1. Na2CN2 [#12]: HSE06 calculated band gap 4.38 eV
2. IrCo [I41/amd], (001) surface, 5.6 Å film: rVV10 calculated band gap 0.00 eV
3. CuSbS2(001) surface [#15], 10.6-Å-thick slab: HSE06 (remark: doubtful) calculated band gap 0.58 eV; vs measured: CuSbS2 (Pnma): band gap 1.5 eV (direct, p-type)
4. ordered In0.5Ga0.5SbSeTe2 [#6]: LDA calculated band gap 0.00 eV
5. ordered YTe0.5Se0.5(110) surface [#99], 11.6-Å-thick slab: vdW-DF3-opt1 calculated band gap 0.00 eV
6. CoC4N6 [P42/mnm]: HSEsol calculated band gap 3.72 eV
7. ScZrRh2(110) surface [#225], 9.1-Å-thick slab: HSE06 calculated band gap 0.00 eV
8. ordered TlBr0.8I0.2(110) surface [#139], 13.3-Å-thick slab: BEEF-vdW calculated band gap 2.51 eV
9. RuI3 [R-3], sheet, 3 layers: optB88-vdW calculated band gap 0.00 eV
10. CaMgAuIn, film, in (110) orientation,, slab thickness of about 12 Å, indexed in the ordered cell, In atoms nearest the surface replaced with Zn: r2SCAN calculated band gap 0.00 eV
11. NbV2Ga2, film, in (001) orientation,, ~10 Å thick ({110} of the parent tetragonal lattice): LDA calculated band gap 0.00 eV
12. Au3Ag2In(100) surface [#59], 7.2-Å-thick slab: HISS calculated band gap 0.00 eV
13. RuBiAs(001) surface [#14], 9.0-Å-thick slab: PBEsol calculated band gap 0.00 eV
14. Nb4RhPt3 [#123]: HSE06 calculated band gap 0.00 eV
15. PbCd2SeTe2 [#8]: HSE06 calculated band gap 1.91 eV
16. KAuSe [Cmcm], (010) surface, 4.1 Å film: r2SCAN calculated band gap 2.19 eV